First-principles data

compound	case	functional	remark	E_B(Co 2p3/2) − E_B(substrate Co 2p3/2) [eV]
pristine cobalt (0001) substrate	surface Co atom (bonded to 9 Co, and to Cl of the adsorbate; 0.1 Å above the adsorbate-free surface's top heavy atom; one of 5 alike) beside the adsorbed product of the step AlCl3 → AlCl2* + Cl*, surface coverage 1.19 nm⁻²	PBEsol ΔSCF on r2SCAN+rVV10 geometries	its lab check passed, but had no case like this; the product may have lower forms; about the mean of a spin-split line	-0.23